DFT results

AuBaLuS₂Te (space group Cmcm, no. 63) / DFT-r2SCAN / directionally averaged hole effective mass (harmonic mean) 0.474 m_0
Se₂Ta (space group R3̄m, no. 166) / DFT (LDA) / average DOS within approximately ±0.2 eV of the Fermi level 0.575 states/eV per atom
CuGaIn₄O₈ (space group F4̄3m, no. 216) / MACE-MPA-0 (machine-learned potential) / atomic volume 13.2 Å³ per atom
Cd₃S₄Se₂Sn₃ (space group C2/m, no. 12) / DFT-r2SCAN / atomic volume 23.5 Å³ per atom
CdY₂Zn₂ (space group P4/mbm, no. 127), on the lattice of Y2Zn2In / DFT-r2SCAN / nearest-neighbor distance averaged over all atoms 2.786 Å / average Cd-site bond length (4 nearest neighbors) 2.859 Å
Be₂Cd₂SeTe₃ (space group P3m1, no. 156) / DFT-r2SCAN / bulk modulus K 48 GPa
As₄GeS₈ (space group F4̄3m, no. 216), at 4.5 GPa / DFT-PBEsol / CBM effective mass 0.28 m_0
SrCu2O3 (space group Pmmn), -3% uniaxial strain along [001], other dimensions held / DFT-PBEsol / nearest-neighbor distance averaged over all atoms 1.998 Å / shortest bond length from Cu to its first coordination sphere 1.879 Å / d_max from Cu to its first coordination shell 1.962 Å
LuMg₆Y (space group P4/mmm, no. 123) / PET-OMAD-S (machine-learned potential) / formation enthalpy -0.02 eV per atom
Cu₃Pt₂Rh₂ (space group C2/m, no. 12) / PET-OMat-S (machine-learned potential) / atomic volume 13.7 Å³ per atom
C14H18Br2At2N2 (space group P-1), at 1.5 GPa / DFT-r2SCAN (remark: doubtful) / directionally averaged hole effective mass (harmonic mean) 1.749 m_0
AgCl₆Sr (space group R3̄m, no. 166) / DFT (LDA) (remark: doubtful: it relaxed to a cell whose proportions differ from the given one's by over 8%) / formation enthalpy -1.30 eV per atom
TiZr3SSe7 (space group P3m1), +3.6% biaxial strain in the (0001) plane, other dimensions held / HSE06+D3 / computed minimum direct energy gap 0.977 eV / mean in-plane stress (negative in compression) 4.409 GPa
S₇SeSn₂Ta₂ (space group P3m1, no. 156), at 2 GPa / r2SCAN+D3(BJ)-ATM+SOC / atomic volume 20.6 Å³ per atom
BiSbSc₂ (space group P6₃/mmc, no. 194) / DFT-HSE06 / average DOS within approximately ±0.4 eV of the Fermi level 0.158 states/eV per atom
ordered In₂Se₀.₅S₀.₅ (space group R3̄m, no. 166), at 4 GPa / r2SCAN+SOC / average DOS within approximately ±0.4 eV of the Fermi level 0.330 states/eV per atom
MgCd3TeSe3 (space group R3m) / PBE0-1/3 / computed minimum direct energy gap 2.954 eV
AgAlBaF₆ (space group P312, no. 149), at 1.5 GPa / GW (G0W0 from HSE06) / computed VBM–CBM gap 7.22 eV
O₉P₂Ti₂ (space group P2₁/c, no. 14) / DFT-r2SCAN / directionally averaged hole effective mass (harmonic mean) 6.266 m_0
Rh (space group Im3̄m, no. 229) / r2SCAN+SOC (remark: doubtful) / average DOS within approximately ±0.2 eV of the Fermi level 1.533 states/eV per atom / largest atomic spin magnetic moment 0.768 μB
Fe₂RhZr₃ (space group P4/mmm, no. 123) / SevenNet-l3i5 (machine-learned potential) / lowest zone-centre optic mode frequency (negative when imaginary) 50.19 1/cm
InNi₂U₂ (space group P4/mbm, no. 127), +2.4% biaxial strain in the (001) plane, other dimensions held / DFT-r2SCAN / average DOS within approximately ±0.2 eV of the Fermi level 1.819 states/eV per atom / spin polarisation near the Fermi level 60.83 % / largest atomic spin magnetic moment 1.963 μB
C₈H₄N₂S₂ (space group P2₁/c, no. 14), at 1.5 GPa / HSE06+D3 / computed VBM–CBM gap 3.75 eV
NiTi₄ (space group I4/m, no. 87) / DFT-PBEsol / atomic volume 15.0 Å³ per atom
As₄Au₂Sr₃Zn₂ (space group P3̄m1, no. 164) / DFT-r2SCAN / formation enthalpy -0.94 eV per atom
N₂SSr₂ (space group C2/c, no. 15) / DFT-PBEsol / atomic volume 19.7 Å³ per atom
CCuNS (space group P6₃mc, no. 186), -2.4% uniaxial strain along [1-100], other dimensions held / DFT-PBEsol / lowest zone-centre optic mode frequency (negative when imaginary) 20.17 1/cm / ε∞ (isotropic average) 5.088 / zero-frequency electronic refractive index (directional average) 2.256
Co₇Fe₂Pt₃ (space group C2/m, no. 12) / DFT-HSE06 / computed VBM–CBM gap 0.00 eV
CaCu₃Si₂ (space group P6₃/mmc, no. 194) / vdW-DF-cx (remark: doubtful: it includes the strain energy of another functional's geometry) / formation enthalpy -0.27 eV per atom
spinel CuRh₂Se₄, -0.75% biaxial strain in the (100) plane / DFT-r2SCAN / computed VBM–CBM gap 0.00 eV; vs expt.: unstrained CuRh2Se4 (spinel, Fd-3m): band gap 0 eV (a metal, no gap)
CoGe₄Ni₂ (space group R3̄m, no. 166) / DFT-PBEsol / atomic volume 14.2 Å³ per atom
GeSi₇Sn₆ (space group Imm2, no. 44), at 2 GPa / DFT-r2SCAN / d_max from Ge to its first coordination shell 2.594 Å / change in cell volume -2.816 %